Formula; Symmetry; Theory; E_form [eV/atom]; experiment
monoclinic MgReN₃; Cc, monoclinic; r²SCAN; -0.3; -
tetragonal KAuZn; P4/nmm, tetragonal; r²SCAN; -0.3; -
hexagonal elpasolite Cs₂NaAlF₆; -; r²SCAN; -3.4; -
LaAu2Cd; Fm-3m; PBE; -0.7; -
monoclinic Mo₂Sb₃BO₁₂; C2/c, monoclinic; r²SCAN; -1.8; -
orthorhombic KCdP; Pnma, orthorhombic; HSE06+D3; -0.4; -
Zr2Re4Os3; Immm; r²SCAN; 0.0; -
Sn; Fm-3m; r2SCAN+rVV10; 0.2; Sn (grey, Fd-3m): formation enthalpy = -2.09 kJ/mol (298 K, relative to white Sn)
cubic Na₃Sn; Fm-3m, cubic; r²SCAN; -0.2; -
hexagonal SrAs; P-62m, hexagonal; PBEsol; -1.1; -
monoclinic Lu₂Cr₂C₃; C2/m, monoclinic; r²SCAN; -0.4; -
rhombohedral Ti₃C₂O₂; R-3m, rhombohedral; r2SCAN+rVV10; -1.9; -
monoclinic copper germanium sulfide; Cc, monoclinic; HSE06; -0.4; formation enthalpy = -0.3691 eV/atom (298 K, EMF)
trigonal Na₅AgTe₃; P3m1, trigonal; r2SCAN+rVV10; -0.9; -
hexagonal Li₂CuP; P6₃/mmc, hexagonal; r²SCAN; -0.6; -
triclinic Ti(SCN)₂S; P1, triclinic; r2SCAN+rVV10; -0.3; -